Computed values

* SiO₂/4H-SiC (polar faces, model 4), C dangling bond (backed by three Si) (charge -1; 0.9 Å into the 4H-SiC from the interface at the C face (000-1) of 4H-SiC; nearest its centre are C at 0.0 Å, Si at 1.8 Å and Si at 1.8 Å) in a stack: PBEsol on HSE06 geometries (remark: atoms' shifts narrowly missed their lab check; one small model of the interface) initial-state C 1s binding-energy shift caused by the defect (mean over 3 atoms 3.1 Å from the defect's centre) -0.56 eV, initial-state O 1s binding-energy shift caused by the defect (one atom 3.1 Å from the defect's centre) -0.58 eV, initial-state C 1s binding-energy shift caused by the defect (one atom 3.2 Å from the defect's centre) -0.50 eV, initial-state Si 2p binding-energy shift caused by the defect (one atom 3.2 Å from the defect's centre) -0.57 eV